HSE12 gives Fe2Si in P-3m1 (+0.8% uniaxial strain along [0001]) a theoretical electronic band gap of 0.0 eV.